Calculated properties

[TASK] rock-salt niobium monocarbide (remark: not checked against measurements): G/A (ballistic) across (001) = 0.919 ×10¹⁵ S/m², G/A (ballistic) across (110) = 1.05 ×10¹⁵ S/m², G/A (ballistic) across (111) = 1.11 ×10¹⁵ S/m², ⟨G/A⟩ in the ballistic limit, averaged over all plane normals = 1.05 ×10¹⁵ S/m²
[HSE06 on r2SCAN+rVV10 geometries] Si-doped antipolar orthorhombic Pbca ZrO₂ with 6.25% of the cation sites occupied by Si, epitaxially strained to the (111) plane of the polar phase at -1% biaxial strain, in its own lowest-energy orientation, single Zr₃₀Si₂O₆₄ SQS (remark: not checked against measurements): ΔE relative to the polar Pca2_1 film = 30.9 meV per formula unit